RPBE run on GaN (space group P63mc), hexagonal wurtzite, shear plane (11-22), shear direction [-1-123], cell otherwise free to deform finished: Cauchy shear stress τ under 1.4% shear deformation = 1.59 GPa, Cauchy shear stress τ under 3.5% shear deformation = 3.92 GPa, Cauchy shear stress τ under 7% shear deformation = 7.60 GPa, Cauchy shear stress τ under 10.5% shear deformation = 10.9 GPa, Cauchy shear stress τ under 14% shear deformation = 13.7 GPa, Cauchy shear stress τ under 17.5% shear deformation = 16.0 GPa
PBEsol run on Ta (space group Im-3m), under (112)[11-1] shear, all other stress components relaxed finished: Cauchy shear stress τ under 1.4% shear deformation = 0.88 GPa, Cauchy shear stress τ under 3.5% shear deformation = 2.18 GPa, Cauchy shear stress τ under 7% shear deformation = 4.20 GPa, Cauchy shear stress τ under 8.8% shear deformation = 4.79 GPa, Cauchy shear stress τ under 9.6% shear deformation = 4.91 GPa, Cauchy shear stress τ under 10.5% shear deformation = 4.98 GPa
r2SCAN run on Si (space group Fd-3m), under (001)[110] shear, all other stress components relaxed finished: Cauchy shear stress τ under 1.4% shear deformation = 1.15 GPa, Cauchy shear stress τ under 3.5% shear deformation = 2.88 GPa, Cauchy shear stress τ under 7% shear deformation = 5.73 GPa, Cauchy shear stress τ under 10.5% shear deformation = 8.44 GPa, Cauchy shear stress τ under 14% shear deformation = 10.9 GPa, Cauchy shear stress τ under 17.5% shear deformation = 13.1 GPa
r2SCAN run on HfO2 (space group P21/c), baddeleyite structure, axes a < b < c, β = 100°, in shear on (101) along [010], other stresses relaxed finished: Cauchy shear stress τ under 16.5% shear deformation = 12.8 GPa, Cauchy shear stress τ under 17.5% shear deformation = 12.6 GPa
RPBE run on Rh (space group Fm-3m), constant hydrostatic P = −2 GPa, (111)[11-2] shear, other σij relaxed, stress and strain referenced to the state under P alone finished: Cauchy shear stress τ under 1.4% shear deformation = 1.70 GPa, Cauchy shear stress τ under 3.5% shear deformation = 4.10 GPa, Cauchy shear stress τ under 7% shear deformation = 7.47 GPa, Cauchy shear stress τ under 10.5% shear deformation = 9.80 GPa, Cauchy shear stress τ under 12.2% shear deformation = 10.5 GPa, Cauchy shear stress τ under 14% shear deformation = 10.8 GPa
r2SCAN run on Ru (space group P63/mmc), under (10-10)[-12-10] shear, all other stress components relaxed finished: Cauchy shear stress τ under 1.4% shear deformation = 2.82 GPa, Cauchy shear stress τ under 3.5% shear deformation = 7.04 GPa, Cauchy shear stress τ under 7% shear deformation = 13.6 GPa, Cauchy shear stress τ under 10.5% shear deformation = 19.0 GPa
PBEsol run on W (space group Im-3m), (112)[-1-11] shear with a fixed superimposed hydrostatic pressure of 8 GPa, other stresses relaxed to their hydrostatic values, stress and strain in excess of the hydrostatic preload finished: Cauchy shear stress τ under 1.4% shear deformation = 2.42 GPa, Cauchy shear stress τ under 3.5% shear deformation = 5.96 GPa, Cauchy shear stress τ under 7% shear deformation = 11.2 GPa, Cauchy shear stress τ under 10.5% shear deformation = 15.6 GPa, Cauchy shear stress τ under 14% shear deformation = 18.4 GPa, Cauchy shear stress τ under 17.5% shear deformation = 19.5 GPa
r2SCAN run on ZrB2 (space group P6/mmm), AlB2-type, (10-10)[0001] shear, other stress components relaxed finished: Cauchy shear stress τ under 1.4% shear deformation = 3.60 GPa, Cauchy shear stress τ under 3.5% shear deformation = 8.95 GPa, Cauchy shear stress τ under 7% shear deformation = 17.6 GPa, Cauchy shear stress τ under 10.5% shear deformation = 25.7 GPa, Cauchy shear stress τ under 14% shear deformation = 32.9 GPa, Cauchy shear stress τ under 17.5% shear deformation = 39.1 GPa